Simulation summary

When the reaction CH2CC* + O* → CHCC* + OH* on Ru(0001) is calculated with r²SCAN+rVV10//rev-vdW-DF2 (remark: not checked against measurements), the reaction energy (each species adsorbed separately) is 0.72 eV. When the reaction O-H* + Ru(C6H6)(chd) → O-Ru(C6H6)(chd·H)* (Ru(C6H6)(chd) = (benzene)(1,3-cyclohexadiene)ruthenium) at a full inhibitor layer of bis(dimethylamino)dimethylsilane (bound by SiMe2(NMe2)2 + H* → SiC4H12N* + C2H7N; 2.1 per nm²), less one molecule per cell, on a-SiO2 (4.1 OH/nm²) (supercell area of 1.45 nm²) is calculated with HSE06-D3(BJ)//r²SCAN+rVV10 (remark: not checked against measurements; one patch of a glass that a learned potential made; the reference layer relaxed to a lower form; the slab has a lower form), the reaction energy (from the separated reactants to the adsorbed products) is -0.27 eV. We ran rev-vdW-DF2 on Al(N(CH3)3)* → Al* + N(CH3)3* on the Mo(110) surface (remark: this method puts whole depositions too far uphill) and found that its reaction energy (each species adsorbed separately) is 0.26 eV. We ran RPBE//rev-vdW-DF2 on MoN(PF3)2(ad) → Mo(PF3)2(ad) + N(ad) on β-Mo2N(001) (Mo/N-terminated) (remark: this method puts whole depositions too far uphill) and found that its reaction energy (each species adsorbed separately) is -0.12 eV. When the reaction SiCl3* → SiCl2* + Cl* (decomposition of an adsorbed fragment; the group's Cl moves to a surface Si atom that is two bonds from its site, and its Si atom bonds to a surface Si atom that is two bonds from its site) at the two atoms of one dimer (Si-SiCl3 and Si-Cl) on Si(001)-(2×1), bare except at the reaction site (surface supercell of 2.36 nm²) is calculated with HSE06-D3(BJ)//r²SCAN+rVV10 (remark: not checked against measurements), the reaction energy (to the product, at the best site found) is -0.73 eV. We ran optB88-vdW//rev-vdW-DF2 on the elementary step CH3C* + * → CH3* + C* on W(110) (remark: not checked against measurements) and found that its reaction energy (each species adsorbed separately) is 0.16 eV. We ran rev-vdW-DF2 on the reaction C2H2* → 2 CH* on Ir(111) precovered with 16.5 Si per nm² (1.03 nm² cell) (remark: not checked against measurements; the surface itself rearranges; the layer rearranges into a lower form than its reference; the layer has a lower arrangement that the search missed; the layer is metastable) and found that its reaction energy (each species adsorbed separately) is -1.26 eV. When the decomposition of surface-bound PFO to surface-bound PO and fluorine adatom on Rh(211) is calculated with optB88-vdW//rev-vdW-DF2 (remark: not checked against measurements), the reaction energy (each species adsorbed separately) is -0.31 eV. We ran optB88-vdW//r²SCAN+rVV10 on the reaction Si-H* + RuCp2 → Si-Ru(C5H5)* + CpH (RuCp2 = bis(cyclopentadienyl)ruthenium) on 4H-SiC(0001) with 1 ML of H (one atop each surface Si) (supercell area of 0.98 nm²) (remark: not checked against measurements; on the hexagonally stacked one of this polytype's two terraces) and found that its reaction energy (from the separated reactants to the separated products) is 1.50 eV. We ran optB88-vdW//rev-vdW-DF2 on the reaction Al(N(CH3)2)(Cp)* → Al(Cp)* + N(CH3)2* on Al-terminated Al3Ti(110) (remark: this method puts whole depositions too far uphill) and found that its reaction energy (each species adsorbed separately) is 0.25 eV. We ran rev-vdW-DF2 on the reaction ZrCp2* → Zr(cyclo[CCHCHCHCH])(Cp)* + H* on Si-terminated ZrSi2(021) (axes c < a < b) (remark: this method puts whole depositions too far uphill) and found that its reaction energy (each species adsorbed separately) is -1.19 eV. When the reaction O-H* + WF6 → O-WF5* + HF (first ligand exchange) on hydroxylated monoclinic HfO2(-111) with 2.3×10¹⁴ cm⁻² terminal and 2.3×10¹⁴ cm⁻² bridging OH groups (surface supercell of 1.31 nm²) is calculated with HSE06-D3(BJ)//r²SCAN+rVV10 (remark: not checked against measurements), the reaction energy (from the separated reactants to the separated products, at the best site found) is -2.43 eV.